First-principles data

Al(100) (Fm$\bar{3}$m)/Nb$_{2}$Se$_{9}$(001) (P$\bar{1}$) interface by r²SCAN+rVV10 → shortest distance across 2.44 Å, interface dipole -0.386 eV
TaAs(101) (I4$_{1}$md)/BeO(11$\bar{2}$0) (P6$_{3}$mc) interface by r²SCAN+rVV10 → shortest distance across 2.29 Å, interface dipole 0.757 eV
Fd-3m LuIr2(110) on F-43m InP(110) by r²SCAN+rVV10 → shortest distance across 2.29 Å, interface dipole 0.303 eV
Fm-3m NdS(100) on F-43m BN(100) by r²SCAN+rVV10 with HSE06 band edges (remark: this method failed a lab check: a barrier's change between two metals on one substrate; 4f levels left out) → electron barrier 2.48 eV, hole barrier 3.31 eV
HfSe$_{3}$/WSeTe heterobilayer by r²SCAN+rVV10 (remark: unreliable, as it has next to no gap) → binding energy 17.3 meV/Å², spacing 3.74 Å, interface dipole 0.0862 eV
InAs$_{1-x}$P$_{x}$ (x = 0.625)/Zn$_{x}$Mg$_{1-x}$Se (x = 0.3125) heterojunction grown on InP(110) by HSE06 + spin-orbit coupling → hole barrier from the first layer into the second 1.32 eV, calculated first layer's gap 0.977 eV, calculated second layer's gap 2.97 eV
NbFeSb(100) (F$\bar{4}$3m)/GaAs(100) (F$\bar{4}$3m) interface, coincidence cell 2 by r²SCAN+rVV10 → work of separation 2.63 J/m², shortest distance across 2.33 Å, interface dipole -0.724 eV
Fm-3m Ag(100) on R-3m CaCN2(01-12) by r²SCAN+rVV10 (remark: this method failed a lab check: work of separation) → work of separation 0.593 J/m²
Cmcm ZrSi2(021) on C2/m BiS2(110) by r²SCAN+rVV10 → shortest distance across 2.12 Å, interface dipole 0.898 eV
Na(110) (Im$\bar{3}$m)/Ta$_{6}$S(100) (C2/c) interface by r²SCAN+rVV10 → work of separation 1.22 J/m², shortest distance across 2.69 Å, contact potential -1.04 eV
CuAl$_{2}$(101) (I4/mcm)/MgAl$_{2}$O$_{4}$(110) (Fd$\bar{3}$m) contact by r²SCAN+rVV10 with HSE06 band edges (remark: this method failed a lab check: a barrier's change between two metals on one substrate) → electron barrier 3.04 eV, hole barrier 4.23 eV
Ti$_{2}$AlN(0001) (P6$_{3}$/mmc)/Ti$_{3}$Al(0001) (P6$_{3}$/mmc) interface by r²SCAN+rVV10 → work of separation 5.12 J/m², shortest distance across 2.83 Å, contact potential 0.591 eV
Ta$_{2}$Se(001) (P4/nmm)/TiN(100) (Fm$\bar{3}$m) interface by r²SCAN+rVV10 → work of separation 0.691 J/m², shortest distance across 3.08 Å, contact potential 0.861 eV
Nb$_{3}$Si$_{2}$(100) (P4/mbm)/AgInS$_{2}$(110) (I$\bar{4}$2d) interface by r²SCAN+rVV10 (remark: this method failed a lab check: work of separation) → work of separation 2.57 J/m²
CaZrO$_{3}$(010) (Pnma) with an IrP$_{3}$(100) (Im$\bar{3}$) overlayer by r²SCAN+rVV10 with HSE06 band edges → valence offset (film less substrate) 3.64 eV, conduction offset (film less substrate) -1.30 eV
Cu(111) on CdF2(111) (fluorite structure) by r²SCAN+rVV10 with HSE06 band edges → electron barrier 0.676 eV